Simulation summary

Calculations on PtRhNiAl₃ (P4mm) (uniaxial strain ε = +2.4% along [110]) with DFT-PBEsol yield an electronic density of states near the Fermi level (within about 0.2 eV) of 0.448 states/eV per atom. Calculations on Mo₃Cr₂ (P4/mmm) with DFT-PBEsol yield an electronic density of states near the Fermi level (within about 0.2 eV) of 0.646 states/eV per atom. Calculations on WIrCoCu (F4̄3m) (under an applied pressure of 2 GPa) with r²SCAN-L yield an electronic density of states near the Fermi level (within about 0.2 eV) of 0.504 states/eV per atom, an average Fermi velocity of 3.055 10⁵ m/s, a spin polarization around the Fermi energy of 75.87 % and a maximum spin magnetic moment on a single atom of 1.110 μ_B. Calculations on TiPd₅Si (P4/mmm) with DFT-r2SCAN yield an electronic density of states near the Fermi level (within about 0.2 eV) of 0.431 states/eV per atom, a VRH shear modulus G of 76.75 GPa, a modulus of elasticity (Hill average) of 203.0 GPa, an elastic tensor component C11 of 268.5 GPa, an elastic tensor component C12 of 162.8 GPa and an elastic tensor component C13 of 140.7 GPa. With DFT-HSE06, we obtain for V₃Re₄Si (Pmmm) an electronic density of states near the Fermi level (within about 0.2 eV) of 0.305 states/eV per atom. Calculations on Zr₂CrAg (P4/mmm) with WC yield an electronic density of states near the Fermi level (within about 0.2 eV) of 1.052 states/eV per atom and an average Fermi velocity of 2.976 10⁵ m/s. Calculations on Rh₈Cu (I4/mmm) with DFT-r2SCAN yield an electronic density of states near the Fermi level (within about 0.2 eV) of 1.586 states/eV per atom. Calculations on PtAuO₂ (P2/m) with TM yield an electronic density of states near the Fermi level (within about 0.2 eV) of 0.369 states/eV per atom. With r²SCAN-L, we obtain for VTaGe (I4/mmm) an electronic density of states near the Fermi level (within about 0.2 eV) of 0.832 states/eV per atom. With OFR2, we obtain for Zr₂S₃Se (Fmm2) (under an applied pressure of 8 GPa) an electronic density of states near the Fermi level (within about 0.2 eV) of 0.436 states/eV per atom. With DFT-HSE06, we obtain for Hf₂ZrVMn₂Si₄ (Cm) (+2.4% [010] uniaxial strain, lateral dimensions fixed) an electronic density of states near the Fermi level (within about 0.2 eV) of 0.363 states/eV per atom, an energy relative to the unstrained structure of 7.727 meV per atom and a uniaxial stress (tension positive) of 6.489 GPa. Calculations on Co₃RuAl₂ (Cm) (with the lattice vectors of Co₃NiAl₂) with DFT-PBEsol yield an electronic density of states near the Fermi level (within about 0.2 eV) of 1.135 states/eV per atom, a spin polarization around the Fermi energy of -11.48 % and a maximum spin magnetic moment on a single atom of 0.394 μ_B. Calculations on MnAu₃Mg (P2₁/m) (with the lattice vectors of MnAu₃Al) with DFT-HSE06 yield an electronic density of states near the Fermi level (within about 0.2 eV) of 0.278 states/eV per atom, a spin polarization around the Fermi energy of -10.95 % and a maximum spin magnetic moment on a single atom of 4.465 μ_B. Calculations on Co₄Fe₃Ni (P4̄m2) with DFT-HSE06 yield an electronic density of states near the Fermi level (within about 0.2 eV) of 0.345 states/eV per atom, a spin polarization around the Fermi energy of -52.03 % and a maximum spin magnetic moment on a single atom of 3.244 μ_B. With DFT (LDA), we obtain for Li₃AgF₆ (R3) (remark: doubtful: a missing or small moment may come from starting with too little spin, or none) an electronic density of states near the Fermi level (within about 0.2 eV) of 1.019 states/eV per atom. With HSE03, we obtain for TiRh₃ (Pm3̄m) (+5.4% [110]/[001] shear strain) an electronic density of states near the Fermi level (within about 0.2 eV) of 0.644 states/eV per atom and an average Fermi velocity of 5.371 10⁵ m/s. With DFT-PBEsol, we obtain for Nb₃Ru₄Sn (R3̄m) (remark: doubtful: the average over energy may be far from the value at the Fermi level itself, and can even change the other way) an electronic density of states near the Fermi level (within about 0.2 eV) of 1.210 states/eV per atom. With vdW-DF3-opt2, we obtain for TiMoTaC₃ (P3m1) an electronic density of states near the Fermi level (within about 0.2 eV) of 0.401 states/eV per atom. With DFT (LDA), we obtain for Ni₂AgCu₂In (P6̄m2) an electronic density of states near the Fermi level (within about 0.2 eV) of 0.516 states/eV per atom. With r²SCAN+D4, we obtain for TlGaSTe (P3m1) ((0001)-plane biaxial strain: +3%) an electronic density of states near the Fermi level (within about 0.2 eV) of 0.061 states/eV per atom. With DFT-PBEsol, we obtain for Ni₅GaP (P4/mmm) ((100)-plane biaxial strain: -0.8%) an electronic density of states near the Fermi level (within about 0.2 eV) of 0.178 states/eV per atom, an energy relative to the unstrained structure of 1.465 meV per atom and an average in-plane stress (σ_xx + σ_yy)/2 (tensile > 0) of -2.679 GPa. With DFT-r2SCAN, we obtain for Nb₃GaN (Cmcm) ((001)-plane biaxial strain: -1.6%) an electronic density of states near the Fermi level (within about 0.2 eV) of 0.476 states/eV per atom, an energy relative to the unstrained structure of 9.319 meV per atom and an average in-plane stress (σ_xx + σ_yy)/2 (tensile > 0) of -6.572 GPa. Calculations on Ti₄AsSb₂Bi (P2/m) with DFT-r2SCAN yield an electronic density of states near the Fermi level (within about 0.2 eV) of 0.654 states/eV per atom. Calculations on Ba₂Pd₃O₅ (Cmmm) (under an applied pressure of 15 GPa) with optB88-vdW yield an electronic density of states near the Fermi level (within about 0.2 eV) of 0.587 states/eV per atom. Calculations on PtMoS₄ (C2/m) with DFT (LDA) yield an electronic density of states near the Fermi level (within about 0.2 eV) of 0.520 states/eV per atom. In the lab, unstrained MnTe (NiAs type, P63/mmc) shows an ordered moment of 5 μB (for Mn). Calculations on MnTe (P63/mmc) (+2% biaxial strain in the (0001) plane) with DFT (LDA) yield an electronic density of states near the Fermi level (within about 0.2 eV) of 0.582 states/eV per atom, an average Fermi velocity of 2.731 10⁵ m/s, a maximum spin magnetic moment on a single atom of 3.563 μ_B, an energy relative to the unstrained structure of 4.709 meV per atom and an average in-plane stress (σ_xx + σ_yy)/2 (tensile > 0) of 1.717 GPa. With DFT-HSE06, we obtain for Ti₂ZnGa₃ (Cmmm) (uniaxial strain ε = -0.5% along [100]) an electronic density of states near the Fermi level (within about 0.2 eV) of 0.307 states/eV per atom. With r²SCAN+rVV10+SOC, we obtain for 1T-NbS₂ (under an applied pressure of 0.5 GPa) an electronic density of states near the Fermi level (within about 0.2 eV) of 0.604 states/eV per atom and an average Fermi velocity of 4.489 10⁵ m/s. Calculations on TiVIr₆ (P6̄m2) with HSEsol yield an electronic density of states near the Fermi level (within about 0.2 eV) of 0.331 states/eV per atom. Calculations on WAs (Pnma) with DFT-r2SCAN yield an electronic density of states near the Fermi level (within about 0.2 eV) of 0.401 states/eV per atom. Calculations on WAs₂ (C2/m) ((100)-plane biaxial strain: +1.2%) with DFT-HSE06 yield an electronic density of states near the Fermi level (within about 0.2 eV) of 0.242 states/eV per atom. Calculations on Ge7C (Pmm2) with DFT-r2SCAN yield an electronic density of states near the Fermi level (within about 0.2 eV) of 0.050 states/eV per atom.